Simulation summary

amorphous mixed oxide of indium, gallium and zinc in the atomic proportions 5:1:6, O atom (bonded to 1 In and 3 Zn; 3.18 Å from the defect) at interstitial H (charge -1; as H on metal; nearest metals Zn at 1.7 Å, Zn at 1.7 Å, Ga at 2.8 Å, Zn at 3.0 Å and In at 3.1 Å) / DFT (r2SCAN) (remark: not checked against measurements; a learned potential made the glass; usually not the lowest form at this charge; without the cell's charged background, about 0.2 eV higher per unit of positive charge; with the core hole its sign may differ) / initial-state O 1s binding-energy shift (relative to its element's mean in the defect-free film): 0.31 eV / initial-state O 1s binding-energy shift (relative to the same atom without the defect): 0.21 eV
SF6 adsorbed on hydroxylated monoclinic HfO2(-111), with 2.3 terminal OH, 2.3 bridging OH and 2.3 H2O per nm², coverage 0.76 per nm², intact / rev-vdW-DF2//r²SCAN+rVV10 (remark: not checked against measurements) / adsorption energy (negative if bound): -0.23 eV
amorphous phase of Ta60Si15N25, quenched from the melt / r²SCAN on PBEsol geometries (remark: a learned potential made the glass) / density of states at the Fermi level: 0.41 states/(eV atom)
3C-SiC (F-43m), Nb on C's site, charge +3, Nb relaxed off the site, like an interstitial beside a vacancy, no free-carrier scattering / HSE06 (partly with r²SCAN force constants) + T-matrix and Boltzmann transport (remark: the same calculation in r2SCAN missed its lab check on dopants that give free carriers; the defect's scattering is probably a little low; may not be converged in the phonon mesh) / lattice thermal conductivity at 300 K (1e17 defects/cm³): 536 W/(m K) / lattice thermal conductivity at 300 K (1e18 defects/cm³): 496 W/(m K) / lattice thermal conductivity at 300 K (1e19 defects/cm³): 347 W/(m K) / lattice thermal conductivity at 300 K (1e20 defects/cm³): 158 W/(m K)